{"formula": "V6Fe4Mn3O24", "sg": "P-1, #2", "xc": "r²SCAN+U", "number of electrons in occupied 3d states per Mn atom": 5.1, "centre of gravity of the occupied Mn 3d states with respect to the top of the valence band [eV]": -2.55, "number of electrons in occupied 3d states per Fe atom": 5.6, "centre of gravity of the occupied Fe 3d states with respect to the top of the valence band [eV]": -6.74, "number of electrons in occupied 3d states per V atom": 2.9, "centre of gravity of the occupied V 3d states with respect to the top of the valence band [eV]": -4.38}
{"formula": "Zr3CoGa", "sg": "C2/m", "xc": "r²SCAN", "number of electrons in occupied 4d states per Zr atom": 3.1, "band center ε_4d − EF of occupied Zr states [eV]": -1.70, "number of electrons in occupied 3d states per Co atom": 7.9, "band center ε_3d − EF of occupied Co states [eV]": -2.21, "number of electrons in occupied 4s states per Ga atom": 1.1, "band center ε_4s − EF of occupied Ga states [eV]": -6.66}
{"formula": "SnLa", "sg": "Cmcm, #63", "xc": "r²SCAN", "number of electrons in occupied 5d states per La atom": 2.2, "band center ε_5d − EF of occupied La states [eV]": -1.70, "number of electrons in occupied 4f states per La atom": 0.1, "band center ε_4f − EF of occupied La states [eV]": -1.34, "number of electrons in occupied 5s states per Sn atom": 1.4, "band center ε_5s − EF of occupied Sn states [eV]": -7.28}
{"formula": "Zr5Ni2Ir", "sg": "I4/mcm", "xc": "r²SCAN", "number of electrons in occupied 4d states per Zr atom": 3.1, "band center ε_4d − EF of occupied Zr states [eV]": -2.03, "number of electrons in occupied 3d states per Ni atom": 8.8, "band center ε_3d − EF of occupied Ni states [eV]": -2.36, "number of electrons in occupied 5d states per Ir atom": 7.9, "band center ε_5d − EF of occupied Ir states [eV]": -3.47}
{"formula": "CeOF", "sg": "P4/nmm", "xc": "r²SCAN+U", "number of electrons in occupied 5d states per Ce atom": 1.1, "centre of gravity of the occupied Ce 5d states with respect to the top of the valence band [eV]": -5.24, "number of electrons in occupied 4f states per Ce atom": 1.2, "centre of gravity of the occupied Ce 4f states with respect to the top of the valence band [eV]": -0.51, "number of electrons in occupied 2p states per O atom": 4.7, "centre of gravity of the occupied O 2p states with respect to the top of the valence band [eV]": -4.12}
{"formula": "Pd3MgLa2As4", "sg": "P-4m2, #115", "xc": "r²SCAN", "number of electrons in occupied 5d states per La atom": 2.1, "band center ε_5d − EF of occupied La states [eV]": -3.06, "number of electrons in occupied 4f states per La atom": 0.2, "band center ε_4f − EF of occupied La states [eV]": -1.86, "number of electrons in occupied 4d states per Pd atom": 9.2, "band center ε_4d − EF of occupied Pd states [eV]": -3.63}
{"formula": "TlSr2Na2", "sg": "I4/mmm, #139", "xc": "r²SCAN", "number of electrons in occupied 6s states per Tl atom": 1.8, "band center ε_6s − EF of occupied Tl states [eV]": -6.58, "number of electrons in occupied 6p states per Tl atom": 3.0, "band center ε_6p − EF of occupied Tl states [eV]": -1.19}
{"formula": "FeAs2O4", "sg": "P42/mbc, #135", "xc": "r²SCAN+U", "number of electrons in occupied 3d states per Fe atom": 6.2, "centre of gravity of the occupied Fe 3d states with respect to the top of the valence band [eV]": -3.21, "number of electrons in occupied 4s states per As atom": 1.4, "centre of gravity of the occupied As 4s states with respect to the top of the valence band [eV]": -8.27, "number of electrons in occupied 4p states per As atom": 1.7, "centre of gravity of the occupied As 4p states with respect to the top of the valence band [eV]": -5.00}
{"formula": "KVO6S", "sg": "P212121, #19", "xc": "r²SCAN", "number of electrons in occupied 2p states per O atom": 4.8, "centre of gravity of the occupied O 2p states with respect to the top of the valence band [eV]": -2.50}
{"formula": "GaSr5Si2", "sg": "I4/mcm, #140", "xc": "r²SCAN", "number of electrons in occupied 4s states per Ga atom": 1.7, "band center ε_4s − EF of occupied Ga states [eV]": -5.52, "number of electrons in occupied 4p states per Ga atom": 3.3, "band center ε_4p − EF of occupied Ga states [eV]": -0.83, "number of electrons in occupied 3p states per Si atom": 4.0, "band center ε_3p − EF of occupied Si states [eV]": -1.51}
{"formula": "Cr3CP", "sg": "Cmcm", "xc": "r²SCAN", "number of electrons in occupied 3d states per Cr atom": 5.1, "band center ε_3d − EF of occupied Cr states [eV]": -2.64, "number of electrons in occupied 2p states per C atom": 3.3, "band center ε_2p − EF of occupied C states [eV]": -4.55, "number of electrons in occupied 3p states per P atom": 3.7, "band center ε_3p − EF of occupied P states [eV]": -4.93}
{"formula": "Tl3In3CrBr8", "sg": "C2/m", "xc": "r²SCAN+U+rVV10", "number of electrons in occupied 3d states per Cr atom": 4.6, "centre of gravity of the occupied Cr 3d states with respect to the top of the valence band [eV]": -1.95, "number of electrons in occupied 4p states per Br atom": 5.4, "centre of gravity of the occupied Br 4p states with respect to the top of the valence band [eV]": -2.94}
{"formula": "Ni2CaGe", "sg": "P63/mmc, #194", "xc": "r²SCAN", "number of electrons in occupied 3d states per Ni atom": 9.0, "band center ε_3d − EF of occupied Ni states [eV]": -1.90, "number of electrons in occupied 4s states per Ge atom": 1.5, "band center ε_4s − EF of occupied Ge states [eV]": -9.49, "number of electrons in occupied 4p states per Ge atom": 3.6, "band center ε_4p − EF of occupied Ge states [eV]": -3.57}
{"formula": "Sr2InGeS5", "sg": "Cmc21", "xc": "r²SCAN", "number of electrons in occupied 5s states per In atom": 1.0, "band center ε_5s − EF of occupied In states [eV]": -7.34, "number of electrons in occupied 5p states per In atom": 1.5, "number of electrons in occupied 4s states per Ge atom": 1.4, "band center ε_4s − EF of occupied Ge states [eV]": -9.61, "number of electrons in occupied 4p states per Ge atom": 2.2}
{"formula": "FeIn2AlO6", "sg": "R3", "xc": "r²SCAN+U", "number of electrons in occupied 3p states per Al atom": 0.6, "centre of gravity of the occupied Al 3p states with respect to the top of the valence band [eV]": -3.68, "number of electrons in occupied 2p states per O atom": 5.0, "centre of gravity of the occupied O 2p states with respect to the top of the valence band [eV]": -2.38}
{"formula": "C10H14F6N2O4V2", "sg": "P-1, #2", "xc": "r²SCAN+rVV10", "number of electrons in occupied 2p states per C atom": 2.5, "centre of gravity of the occupied C 2p states with respect to the top of the valence band [eV]": -6.36, "number of electrons in occupied 2p states per O atom": 4.8, "centre of gravity of the occupied O 2p states with respect to the top of the valence band [eV]": -4.71, "number of electrons in occupied 2p states per F atom": 5.6, "centre of gravity of the occupied F 2p states with respect to the top of the valence band [eV]": -4.92}